CCSD(T)//ωB97X-D3(BJ) run on gas-phase GeCl(OH)⁺ production via e⁻ + GeCl(OH)2 → GeCl(OH)⁺ + OH + 2e⁻ (remark: not checked against measurements) finished: thermochemical reaction threshold ΔE(0 K) = 12.14 eV
ωB97M-V//ωB97X-D3(BJ) run on gas-phase ion-pair formation e⁻ + Al(iPr)Cl → Al(iPr)⁺ + Cl⁻ + e⁻ (remark: not checked against measurements) finished: thermochemical reaction threshold ΔE(0 K) = 7.16 eV
ωB97M-V//ωB97X-D3(BJ) run on gas-phase dissociative electron attachment e⁻ + AlMe2Cl → AlMe2⁻ + Cl (remark: not checked against measurements) finished: thermochemical reaction threshold ΔE(0 K) = 4.44 eV
ωB97M-V//ωB97X-D3(BJ) run on the gas-phase dissociative electron attachment e⁻ + HfCl4(AsH3) → HfCl3(AsH3) + Cl⁻ (remark: not checked against measurements) finished: thermochemical reaction threshold ΔE(0 K) = 1.53 eV
CCSD(T)//ωB97X-D3(BJ) run on electron-attachment-induced fragmentation of vapor-phase B(GeH3)Cl2 into B(GeH3)Cl⁻ and neutral Cl (remark: not checked against measurements; a ground state's spin is unsure) finished: thermochemical reaction threshold ΔE(0 K) = 3.91 eV
r2SCAN-D4//ωB97X-D3(BJ) run on gas-phase ion-pair formation e⁻ + Si(OMe)3(OEt) → Si(OMe)2(OEt)⁺ + OCH3⁻ + e⁻ (remark: not checked against measurements) finished: thermochemical reaction threshold ΔE(0 K) = 9.68 eV
r2SCAN-D4//ωB97X-D3(BJ) run on gas-phase dissociative electron attachment e⁻ + SnF(dmamp) → SnF + dmamp⁻, dmamp: 1-dimethylamino-2-methyl-2-propoxo (remark: not checked against measurements) finished: thermochemical reaction threshold ΔE(0 K) = 2.34 eV
ωB97M-V//ωB97X-D3(BJ) run on gas-phase dissociative ionization e⁻ + Si(OH)2(OEt)2 → Si(OH)(OEt)2 + OH⁺ + 2 e⁻ (remark: not checked against measurements) finished: thermochemical reaction threshold ΔE(0 K) = 18.92 eV